DFT results

crystal  case  functional  remark  result
pristine Ru(0001)  reaction Ta(NMe2)5 → Ta(NMe2)4* + NMe2* (Ta(NMe2)5 = pentakis(dimethylamido)tantalum) at a full inhibitor layer of acetylacetone (enol) (bound by Hacac → C5H7O2* + ½ H2; 2.5 per nm²), less one molecule per cell,, 10 Pa gas pressure, 1.57 nm² cell  transition-state theory on rev-vdW-DF2//r2SCAN+rVV10  not checked against measurements; a product has no bond to the surface, and might desorb; with estimated vibrations  log10(net TOF / s⁻¹) at 150 °C, without competing reactions -26.5; log10(net TOF / s⁻¹) at 250 °C, without competing reactions -22.7; log10(net TOF / s⁻¹) at 350 °C, without competing reactions -20.5
an isolated pair of neutral K and Rb atoms  lowest electronic state found, classical scattering by the repulsive part of the potential, by centre-of-mass energy  scalar-relativistic CCSD(T)  not checked against measurements  momentum-transfer cross section at 100 eV 4.64 Å²; momentum-transfer cross section at 300 eV 2.59 Å²; momentum-transfer cross section at 1000 eV 1.22 Å²
aqueous [Pd(C<sub>2</sub>H<sub>4</sub>NO<sub>2</sub>)(H<sub>2</sub>O)<sub>2</sub>]⁺ ion  square planar, singlet, ligand bound by 1 amine N and 1 carboxyl O; ligand, in any protonation state: glycinate  B3LYP-D4/C-PCM with no outer waters  a structure keeps a stray imaginary mode  distance from the Pd center to the coordinated carboxyl oxygen 1.984 Å; Pd–N(amine) bond length 2.014 Å; shortest Pd–OH2 bond length 2.084 Å; longest Pd–water bond distance 2.094 Å
amorphous In-Ga-Zn-O (In:Ga:Zn = 1:1:2)  Zn atom (bonded to 4 O; 2.85 Å from the defect) at interstitial H (charge +1; as a hydroxyl; nearest metals Ga at 2.3 Å, Zn at 2.4 Å, Ga at 2.7 Å, Zn at 2.9 Å and Ga at 3.6 Å)  LAK on r2SCAN geometries  such values missed their lab check; a learned potential made the glass  electric quadrupole interaction constant C_Q(⁶⁷Zn) 24.3 MHz